Task: estimate the G0W0@ωB97X-D3(BJ)//ωB97X-D3(BJ) result for gaseous Si(tBu)Cl3 (name: (tert-butyl)trichlorosilane).
Answer: vertical ionization energy from occupied level 1 (counted from the HOMO, degenerate levels as one) 10.8 eV, vertical ionization energy from occupied level 2 (counted from the HOMO, degenerate levels as one) 11.7 eV, vertical ionization energy from occupied level 3 (counted from the HOMO, degenerate levels as one) 12.0 eV, vertical ionization energy from occupied level 4 (counted from the HOMO, degenerate levels as one) 12.3 eV, vertical ionization energy from occupied level 5 (counted from the HOMO, degenerate levels as one) 12.7 eV and vertical ionization energy from occupied level 6 (counted from the HOMO, degenerate levels as one) 13.1 eV